Calculated properties

Formula & System & Functional & c-axis lattice parameter [Å] & Mass density [g cm⁻³] & Mean nearest-neighbour (NN) spacing [Å] & Minimum distance from Ta to its nearest neighbors [Å] & Longest center-to-vertex distance in the Ta coordination polyhedron [Å] & Mean transverse strain ε$_{trans}$ [%] \\
\hline
L10 IrTa & +1.5% [100] uniaxial strain & DFT (r2SCAN) & 3.826 & 19.43 & 2.798 & 2.798 & 2.915 & -0.405 \\